Calculated properties

According to OFR2, Sb replacing Te (site 2 of 2) in monoclinic Ag$_2$Ga$_2$SeTe$_3$ (C2) (1 in 12) (remark: doubtful: the moment doesn't fit the electron count, so bands are partly filled on this k-mesh) has a total magnetization of the cell of 0.890 μB and a largest on-site spin moment of 0.174 μB.
At the vdW-DF2 level, monoclinic bismuth oxyselenide (100) (C2/c) (16.5 Å film) shows an E$_{vac}$ − E$_{CBM}$ of 3.11 eV.
According to LDA, monoclinic RbKBi$_2$O$_4$ (100) (C2) (16.3 Å film) has a valence band maximum below the vacuum level of 5.30 eV.
At the HSE06 level, Bi5S8 (F-43m) shows a near-Fermi-level density of states (DOS, window half-width ≈ 0.4 eV) of 0.224 states/eV per atom.
According to LDA, CrMo3C2N2 (P3m1) (remark: doubtful: it includes the strain energy of another functional's geometry) has a formation energy from the elements of -0.48 eV/atom.
According to PET-MAD-S 1.6 (machine-learned potential), orthorhombic IrGe$_4$ (001) (Ccce) (11.4 Å film) has a surface energy σ of 1.15 J m-2.
According to BEEF-vdW, InGa2AlAs4 (C2/m) (remark: doubtful) has a near-Fermi-level density of states (DOS, window half-width ≈ 0.4 eV) of 0.392 states/eV per atom.
At the HSE06 level, orthorhombic Pd$_2$SnP (010) (Pnma) (9.2 Å film) shows a near-Fermi-level density of states (DOS, window half-width ≈ 0.2 eV) of 0.369 states/eV per atom.
According to PBEsol, Mg4IrRh3 (R-3m) (remark: without LO-TO splitting) has an ω$_{max}$(Γ) of 327 cm^-1.
According to r²SCAN, BaMgPt2Al (I-4m2) has an atomic volume of 21.7 Å^3/atom.
According to PET-OMat-S (machine-learned potential), rhombohedral MgLa$_3$Zn$_4$ (R$\bar{3}$m) has a lowest zone-center optical phonon frequency (negative if imaginary) of 52.46 cm^-1.
At the r²SCAN level, Mo replacing In in indium antimonide (1 in 16) shows an a-axis lattice constant of 6.535 Å, a mean dopant–neighbour distance over the 4 closest atoms of 2.657 Å and a relative change in volume per atom of -0.971 %.
At the HISS level, rhombohedral AuBi$_2$Sb (10$\bar{1}$0) (R$\bar{3}$m) (7.4 Å film) (remark: doubtful) shows a vacuum work function of 4.35 eV.
According to HSE06, monoclinic Sc$_2$Zr$_2$O$_7$ (010) (C2/m) (4.4 Å film) has an average nearest-neighbor distance ⟨d$_{NN}$⟩ of 1.974 Å, a distance between the top and bottom atomic planes of the slab of 3.251 Å and a shortest interatomic distance of 1.939 Å.
At the r²SCAN level, cubic NbCr (110) (Pm$\bar{3}$m) (6.5 Å film) shows a vacuum work function of 4.46 eV.
At the PBEsol level, orthorhombic Pt$_2$GeSn (100) (Pmmn) (4.0 Å film) shows a calculated bandgap of 0.00 eV.